Computed values

FePt4Pd, (101)-oriented slab, about 11 Å thick, with Au for the outermost Pt by HSE06 hybrid DFT (remark: doubtful) -> work function 5.03 eV
CoPt3 [I4/mmm, no. 139], (1 0 0) slab, 3.8 Å film by BEEF-vdW -> work function 5.54 eV
TiTa2NbC4 [P4mm], (110) surface, 11.0 Å film by r2SCAN meta-GGA -> work function 3.55 eV
Ni2AuCuSn4 [P-3m1, no. 164], (10-10) slab, 10.5 Å film by r2SCAN+rVV10 -> work function 4.56 eV
WTi2VC4 [R3m], (11-20) surface, 7.5 Å film by GGA-PBEsol -> work function 4.17 eV
Gd2AgZn [P4/mmm, no. 123], (1 1 0) slab, 10.1 Å film by r2SCAN meta-GGA -> work function 3.30 eV
Sc4ZrCu5 [P4/mmm, no. 123], (1 1 0) slab, 9.0 Å film by GGA-PBEsol -> work function 3.61 eV
Zr4GaPN2 [P-6m2, no. 187], (11-20) slab, 8.3 Å film by DFT-LDA -> work function 3.46 eV
RhCu4Zn5 [P4/mmm, no. 123], (1 1 0) slab, 8.3 Å film by HSE06 hybrid DFT -> work function 4.63 eV
PdCu2Sn4 [R-3m, no. 166], (10-11) slab, 7.3 Å film by r2SCAN meta-GGA -> work function 4.33 eV
La3Ir2PtSn3 [P-62m, no. 189], (10-10) slab, 13.0 Å film by GGA-PBEsol -> work function 2.83 eV
SrLaAuGe [F-43m, no. 216], (1 1 0) slab, 7.9 Å film by HISS+SOC -> work function 3.10 eV